Calculated properties

[DFT-PBEsol] PtHgF6 (space group R-3): shear modulus (VRH average) = 11.03 GPa, Young's modulus E in the Hill approximation = 29.67 GPa, C11 = 42.88 GPa, C12 = 18.87 GPa, C13 = 29.80 GPa